[DFT-r2SCAN] Ba2GaSn3 (001) surface in Cm, #8, top layer Sn, then Ba: vacuum work function = 3.28 eV
[DFT-r2SCAN] Y3MgZn4 (10-11) surface in R-3m, #166, top layer half a layer of Zn, then Y, Zn, Y, Zn and Y: vacuum work function = 3.23 eV
[DFT-r2SCAN] Ti8N5 (101) surface in P-4m2, #115, top layer half a layer of Ti, then Ti2N: vacuum work function = 2.99 eV
[DFT-r2SCAN] Zr4Al3C6 in P63/mmc, (0001) surface, ending in Al over C: vacuum work function = 2.69 eV
[DFT-r2SCAN] Ag4TeS5 (101) surface in I4/m, #87, top layer S, then Ag, S and Ag: vacuum work function = 5.38 eV
[DFT-r2SCAN] ZrCuGeP (100) surface in P4/nmm, #129, top layer ZrCuGeP, then ZrCuGeP: vacuum work function = 4.60 eV
[DFT-r2SCAN] Ag2Mn3V3O12 in C2/c, (001) surface, ending in Ag over O: vacuum work function = 4.59 eV
[DFT-r2SCAN] A15 Mo3Ge (100) surface in Pm-3n, #223, top layer Mo, then Mo2Ge: vacuum work function = 3.96 eV
[DFT-r2SCAN] W2C (010) surface in Pnnm, #58, top layer W, then C: vacuum work function = 4.12 eV; vs expt.: W2C (phase not stated): work function = 4.58 eV (Richardson constant 190 A/cm2K2)
[r2SCAN+rVV10] LiTi3S6 (0001) surface in P-3m1, #164, top layer S, then Ti and S: vacuum work function = 5.53 eV
[DFT-r2SCAN] Sc6Ga2CO (100) surface in P4/mmm, #123, top layer Sc4CO, then Sc2Ga2: vacuum work function = 3.42 eV
[DFT-r2SCAN] Sc6PS5 (131) surface in C2/m, #12, top layer Sc6PS5, then Sc6PS5: vacuum work function = 2.79 eV
[DFT-r2SCAN] Sr3Ir2C (131) surface in C2/c, #15, top layer Sr3Ir2C, then Sr3Ir2C: vacuum work function = 2.91 eV
[DFT-r2SCAN] Heusler Pd2HfAl (100) surface, top layer half a layer of Pd, then HfAl: vacuum work function = 4.21 eV
[DFT-r2SCAN] SmAgSi (11-21) surface in P-62m, #189, top layer 2 Si, then 2 Sm: vacuum work function = 3.81 eV
[DFT-r2SCAN] hexagonal BaVS3 (10-11) surface, top layer half a layer of S, then BaS: vacuum work function = 4.67 eV
[DFT-r2SCAN] V3O5F (013) surface in Pmn21, #31, top layer O, then OF: vacuum work function = 5.19 eV
[DFT-r2SCAN] Sc2RuZn3 (0001) surface in R-3m, #166, top layer Sc, then Ru: vacuum work function = 3.96 eV
[DFT-r2SCAN] La5Pb3 in P63/mcm, (10-10) surface, ending in La over La and Pb: vacuum work function = 2.79 eV
[DFT-r2SCAN] Cr23C6 in Fm-3m, (111) surface, ending in 3 Cr over 3 Cr and 3 C: vacuum work function = 4.04 eV
[DFT-r2SCAN] Ni4GeSi3 in P21/m, (100) surface, ending in half a plane of Ni over 2 Si: vacuum work function = 4.85 eV
[DFT-r2SCAN] Sr2Pd3Ge (10-11) surface in R-3m, #166, top layer Sr, then Pd2Ge: vacuum work function = 1.97 eV
[DFT-r2SCAN] L12 LuAl3 (110) surface in Pm-3m, #221, top layer half a layer of Al, then LuAl: vacuum work function = 3.96 eV
[DFT-r2SCAN] Cu2Cr3TaS8 in R-3m, (0001) surface, ending in half a plane of S over Cu: vacuum work function = 5.39 eV
[DFT-r2SCAN] antiperovskite Co3ZnC (100) surface, top layer Co2C, then CoZn: vacuum work function = 4.96 eV
[DFT-r2SCAN] FeSb2O6 (100) surface in P42/mnm, #136, top layer 3 O, then FeSb2: vacuum work function = 5.83 eV
[DFT-r2SCAN] Zr6NiAl2 (10-10) surface in P-62m, #189, top layer Zr, then Al: vacuum work function = 3.89 eV
[DFT-r2SCAN] Er5Au2Bi (110) surface in I4/mcm, #140, top layer 2 Er, then Au: vacuum work function = 3.15 eV
[r2SCAN+rVV10] La6P3SeS2 in C2/m, (100) surface, ending in La2PSe over La2PS: vacuum work function = 2.72 eV
[DFT-r2SCAN] WMo2Al in Ama2, (100) surface, ending in half a plane of Mo over WMoAl: vacuum work function = 4.34 eV
[r2SCAN+rVV10] CaLa2Se3 (10-12) surface in P-3m1, #164, top layer CaLa2Se3, then CaLa2Se3: vacuum work function = 2.30 eV
[DFT-r2SCAN] LaMnCoGe2 (001) surface in I-4m2, #119, top layer La, then Ge: vacuum work function = 2.45 eV